Crystal & System & Method & Remark & Nuclear quadrupole coupling constant C_Q of ⁶⁷Zn [MHz] \\
\hline
a-InGaZnO4 cooled at a rate of 270 × 10¹² K/s & Zn atom (bonded to 5 O; to 4 O without the defect; 3.46 Å from the defect) at an O vacancy holding two H (charge +2; as one H on metal and a hydroxyl; the missing O was bonded to 1 In, 1 Ga and 2 Zn; nearest metals Ga at 1.8 Å, Zn at 2.1 Å, In at 2.3 Å, Zn at 2.5 Å and Zn at 3.3 Å) & LAK on r²SCAN geometries & such values missed their lab check; a learned potential made the glass & -28.0 \\